Calculated properties

compound; space group; case; method; remark; formation energy per atom [eV per atom]
intermetallic MgY₃Al₂; P4/mmm; -; DFT (PBEsol); -; -0.34
AgNi; P4/mmm; -; RPA@PBEsol; doubtful: it includes the strain energy of another functional's geometry; 0.29
strontium magnesium palladium silicide (SrMgPd₂Si₂); P-3m1; -; OFR2; doubtful: it includes the strain energy of another functional's geometry; -0.67
CdPb₃S₃Se; R3m; -; WC; doubtful: it includes the strain energy of another functional's geometry; -0.60
HfFeBC; P4/nmm; -; GAM; "not the ground state; doubtful"; -0.15
intermetallic PtInPb; P4/nmm; -; RPA@r2SCAN; -; -0.37
Mo₃SSe₃Te₂; Cm; -; MACE-MPA-0 (machine-learned potential); doubtful: it includes the strain energy of another functional's geometry; -0.47
iron nickel germanide (Fe₂Ni₃Ge); P-3m1; -; SevenNet-l3i5 (machine-learned potential); -; -0.13
intermetallic Ti₄Ni₅Ga; P4/mmm; -; DFT-LDA; doubtful: it includes the strain energy of another functional's geometry; -0.40
Sn3Se2Te; P-3m1; started as P-3m1; HSE06 hybrid DFT; doubtful: it includes the strain energy of another functional's geometry; -0.35
SrPbCu4O6; C2/m; -; SevenNet-0 (machine-learned potential); -; -1.03
lithium tantalum oxide (LiTaO₂); P3m1; 25% unlike-species pairs, P3m1 ordering; r2SCAN meta-GGA; -; -2.03
magnesium nickel gallium oxide (Mg₂NiGaO₆); R3; -; optB86b-vdW; doubtful: it includes the strain energy of another functional's geometry; -1.85
intermetallic SrPtSn₃; I4mm; -; PET-OMat-S (machine-learned potential); -; -0.62
cobalt nickel sulfide (Co₅NiS₈); F-43m; -; DFT (PBEsol); -; -0.58
Hf3ZrS4Se4; P-3m1; -; r2SCAN-L; doubtful: it includes the strain energy of another functional's geometry; -1.63
indium gallium aluminum arsenide (In₂Ga₂Al₃As₇); R3m; -; r2SCAN meta-GGA; -; -0.49
intermetallic Ta₂CoMo₆; C2/m; -; r2SCAN meta-GGA; -; 0.02
Sr₃ZrTiRuO₉; Amm2; -; HSE06 hybrid DFT; doubtful: it includes the strain energy of another functional's geometry; -2.83
platinum palladium silicide (Pt₂Pd₃Si₄); P3m1; -; r2SCAN meta-GGA; -; -0.38
magnesium beryllium sulfide (MgBe₂S₃); Cc; -; r2SCAN meta-GGA; -; -1.32
palladium telluride (Pd₂Te₃); R-3m; -; rVV10; -; -0.25
zirconium aluminum thallium nitride (Zr₁₂Al₅TlN₆); P-62m; -; vdW-DF2; doubtful: it includes the strain energy of another functional's geometry; -1.00
Ge6SnS3Se4; Cm; -; r2SCAN meta-GGA; doubtful: it includes the strain energy of another functional's geometry; -0.18
delafossite AgScO2; R-3m; -; r2SCAN+D3(BJ); -; -2.52
ZrNbSn2Te8; Pm; -; r2SCAN+D3(BJ); -; -0.43
ZrMo3Se2Te6; P3m1; -; DFT-LDA; doubtful: it includes the strain energy of another functional's geometry; -0.48
In₆GaAs₆Sb; R3m; -; AM05; doubtful: it includes the strain energy of another functional's geometry; -0.19
C₁₄H₁₂N₂S₄; P-1; -; DFT-LDA; doubtful: it includes the strain energy of another functional's geometry; -0.04
Ge₅Si₄C; Imm2; -; DFT (PBEsol); -; 0.21
zinc beryllium sulfide (ZnBe₂S₃); Cc; -; HSE06 hybrid DFT; -; -1.08
intermetallic Ti₇Pb₄; R-3m; -; MACE-MPA-0 (machine-learned potential); -; -0.01